SiO2(101) (α-cristobalite, 4.9 single silanols/nm²), band of the O-H stretch of OH bonded to Si (2 modes per cell) at the reacting site after the step O-HfBr3* + H2O → O-HfBr2(OH)* + HBr (earlier: HfBr4 binds at O-H and loses Br as HBr), cell area 1.6 nm² by GGA-PBEsol (remark: not checked against measurements; the product may have lower forms; rough, from few k-points) => IR intensity per cell summed over both in-plane directions 660 km/mol